Simulation summary

* YPd₂Al (space group P6₃/mmc), +2.25% shear strain between [11-20] and [1-100]: r²SCAN electronic density of states near the Fermi level (within about 0.2 eV) 0.547 states/eV per atom, total energy per atom referenced to zero strain 0.979 meV/atom, shear stress 0.756 GPa
* Zr₃C₂ (space group R3̄c): SCAN+rVV10 electronic density of states near the Fermi level (within about 0.2 eV) 0.534 states/eV per atom
* Rh₆ZnGaSn₄ (space group P6/mmm): PBEsol enthalpy of formation -0.4 eV atom⁻¹
* Ta₆AlGe (space group Pm3̄): LDA (remark: doubtful: it includes the strain energy of another functional's geometry) enthalpy of formation -0.1 eV atom⁻¹
* Mo₂SnN (space group R3m): OFR2 electronic density of states near the Fermi level (within about 0.2 eV) 0.682 states/eV per atom, mean magnitude of the group velocity on the Fermi surface 3.305 10⁵ m/s
* Sr₂AgP (space group R3̄m): PBEsol (remark: doubtful) direction-averaged hole mass mh (harmonic mean) 2.310 m₀
* V₂Se₃ (space group R3̄c): r²SCAN (remark: not the ground state; doubtful) electronic density of states near the Fermi level (within about 0.2 eV) 0.837 states/eV per atom
* CsKSn₂O₃ (space group C2): HSE06 calculated direct band gap 2.135 eV
* Mg₄ZnSe₅ (space group I4/m): PBEsol0 atomic volume 20 Å³ per atom
* GaAlAsSb (space group Pmc2₁): HSE06 calculated direct band gap 0.866 eV
* In₂S₂Te (space group Immm): PET-OMat-S (machine-learned potential) enthalpy of formation -0.4 eV atom⁻¹
* Mo₃S₅Te (space group P31m): rVV10 modulus of rigidity (Hill average) 15.25 GPa, E_VRH 41.03 GPa, C11 103.8 GPa, C12 62.96 GPa, C13 15.85 GPa
* AgIrS2 (space group R-3m): vdW-DF3-opt1 atomic volume 17 Å³ per atom
* BaCaZn₂Ge₂ (space group Imm2): HSE06 atomic volume 25 Å³ per atom
* BaBi₂ZrO₆ (space group R3̄), at 3 GPa: HSE06 calculated band gap 3.7 eV
* Co₂RuSn (space group Fm3̄m): r²SCAN lowest optical phonon frequency at Γ (imaginary shown as negative) 154.5 cm⁻¹